{"compound": "TaW2Mo2N5", "space_group": "P3m1", "system": "neutral W vacancy (site 1 of 2), 40-atom cell, from the pure elements", "method": "DFT-PBE", "formation energy [eV]": -1.67}
{"compound": "HgMgTe2", "space_group": "R3m, No. 160", "system": "V_Mg[0] center, vs. pure elements, 28 atoms/cell", "method": "PET-OMat-S+D3(BJ) (machine-learned potential)", "formation energy [eV]": 3.07}
{"compound": "Al5GaAs6", "space_group": "Cm, No. 8", "system": "V_As[0] center (site 4 of 6), vs. pure elements, 36 atoms/cell", "method": "DFT-PBEsol", "remark": "doubtful: it includes the strain energy of another functional's geometry", "formation energy [eV]": 3.38}
{"compound": "NbS", "space_group": "P-3m1", "system": "neutral C interstitial, 36-atom cell, Nb-rich", "method": "PET-OMat-S (machine-learned potential)", "formation energy [eV]": 3.07}
{"compound": "Al2Ga2N2AsP", "space_group": "P2, No. 3", "system": "Ga_P[0] center, vs. pure elements, 32 atoms/cell", "method": "DFT-PBE", "formation energy [eV]": 1.62}
{"compound": "Zr3Ni3Sb4", "space_group": "I-43d", "system": "neutral Ni vacancy, 40-atom cell, from the pure elements", "method": "MACE-MPA-0 (machine-learned potential)", "formation energy [eV]": 1.14}
{"compound": "CuAu-ordered AlGaAs2", "space_group": "P-4m2, No. 115", "system": "As_Ga[0] center, vs. pure elements, 64 atoms/cell", "method": "optB88-vdW", "remark": "doubtful: it includes the strain energy of another functional's geometry", "formation energy [eV]": 2.25}
{"compound": "Zn2HgSeTe2", "space_group": "P3m1, No. 156", "system": "V_Te[0] center (next to 3 Hg and 1 Zn), vs. pure elements, 24 atoms/cell", "method": "DFT-PBE", "remark": "doubtful: it includes the strain energy of another functional's geometry", "formation energy [eV]": 0.43}
{"compound": "Heusler GaPd2Li", "space_group": "Fm-3m, No. 225", "system": "V_Ga[0] center, vs. pure elements, 32 atoms/cell", "method": "DFT-PBE", "remark": "doubtful: it includes the strain energy of another functional's geometry", "formation energy [eV]": 1.82}
{"compound": "PtSnTeSSe2", "system": "V_Te[0] center in a sheet, vs. pure elements, 36 atoms/cell", "method": "PET-OMat-S (machine-learned potential)", "formation energy [eV]": 1.62}
{"compound": "KCaCO3F", "space_group": "P-6m2", "system": "neutral Ca vacancy, 28-atom cell, from the pure elements", "method": "PW91", "remark": "doubtful: it includes the strain energy of another functional's geometry", "formation energy [eV]": 9.80}
{"compound": "Si3C", "space_group": "P3m1, No. 156", "system": "Si_C[0] center (site 1 of 3), supercell size: 36 atoms, chemical potential limit: C-rich", "method": "PET-OMAD-S (machine-learned potential)", "formation energy [eV]": -0.55}
{"compound": "Pb4SnS2Se3", "space_group": "C2/m", "system": "neutral O interstitial, 30-atom cell, from the pure elements", "method": "DFT-PBE", "formation energy [eV]": -0.41}
{"compound": "FePtPd2Ni4", "space_group": "Pmm2", "system": "neutral Ni vacancy (site 2 of 4), under -0.5% of biaxial strain in the (010) plane ({100} on the underlying tetragonal axes), 32-atom cell, from the pure elements", "method": "PET-OMat-S (machine-learned potential)", "formation energy [eV]": 1.23}
{"compound": "GaAl5NP2As3", "space_group": "Cm, No. 8", "system": "P_As[0] center (site 2 of 3), vs. pure elements, 36 atoms/cell", "method": "PET-OMat-S (machine-learned potential)", "formation energy [eV]": -0.33}
{"compound": "SnSi5C6", "space_group": "P3m1, No. 156", "system": "V_Si[0] center (site 5 of 5), vs. pure elements, 36 atoms/cell", "method": "PBE+D3", "remark": "doubtful: it includes the strain energy of another functional's geometry", "formation energy [eV]": 7.10}